DFT results

Q: What does PBEsol (partly with r2SCAN force constants) + T-matrix and Boltzmann transport give for the point defect Fe_In in ZnInGaO4 [R3m] (ordered host, defect charge +1, spin moment 4 μ_B per defect, carrier scattering of phonons omitted, defect density 1E20/cm³, direction-averaged) (remark: the same calculation in r2SCAN missed its lab check on dopants that give free carriers; the defect's scattering is probably a little low; leaves out scattering by the defect's spin or reorientation; the change in the bonds probably reaches beyond the atoms calculated; the real, disordered material conducts heat much less well)?
A: The lattice thermal conductivity at 300 K with defect scattering from force-constant changes only is 17.4 W/(m K).

Task: estimate the HSE06 (partly with r2SCAN force constants) + T-matrix and Boltzmann transport result for the point defect Ta_C in 4H-SiC (4H structure, Ta displaced from the quasi-cubic C site on relaxation, defect charge +2, 1 unpaired spin, no electron-phonon scattering, orientational average) (remark: the same calculation in r2SCAN missed its lab check on dopants that give free carriers; the defect's scattering is probably a little low; leaves out scattering by the defect's spin or reorientation; from a small supercell, whose images affect the defect strongly).
Answer: κ_lat(300 K) at a defect concentration of 1×10¹⁷ cm⁻³ 464 W/(m K), phononic thermal conductivity at 300 K with 1 × 10¹⁸ defects per cubic centimeter 415 W/(m K), lattice thermal conductivity at 300 K for a defect concentration of 1 × 10¹⁹ cm⁻³ 265 W/(m K) and κ_L at 300 K with 1 × 10²⁰ defects/cm³ 97.7 W/(m K)